[r²SCAN+rVV10] amorphous SiO2 surface with an OH density of 4.1 nm⁻², reaction OH* + BuSH → SBu* + H2O (BuSH = butanethiol), 1.45 nm² cell (remark: not checked against measurements; one patch of a glass that a learned potential made; the slab has a lower form): reaction energy with the products still adsorbed, referenced to the separated reactants = 0.14 eV, reaction energy to the fully separated products, referenced to the separated reactants = 0.34 eV, gaseous product desorption energy = 0.20 eV
[PBEsol] B2 AlPd (remark: not checked against measurements): Fermi surface area (both spin channels included) = 38.1 Å⁻², average Fermi velocity = 10.8 ×10⁵ m/s, electronic density of states at the Fermi energy, N(EF) = 0.312 states/(eV atom)
[transition-state theory on HSE06-D3(BJ)//r²SCAN+rVV10] amorphous HfO2 with 6.7 OH per nm², MoO2Cl2 adsorbed on a full inhibitor layer of aniline (bound by aniline + OH* → C6H6N* + H2O; 4.2 per nm²), less one molecule per cell,, 1.19 nm² cell, gas at 10 Pa (remark: not checked against measurements; one patch of a glass that a learned potential made; the adsorbed precursor has a lower state, perhaps behind a barrier; with estimated vibrations): log10 of the equilibrium fractional coverage of the molecular (non-dissociated) precursor state at 400 °C, ignoring its reactions = -4.6
[LDA] wurtzite ZnO with Mg on 41.7% of the cation sites, stress-free, one quasi-random Zn28Mg20O48 cell, uniform polarization reversal through the layered hexagonal structure: spontaneous polarization Ps (half the switched charge along c) = 83.8 μC/cm²